First-principles data

## rhombohedral PbNiCl6 in R-3, no. 148
DFT-PBEsol results
compression modulus: 29 GPa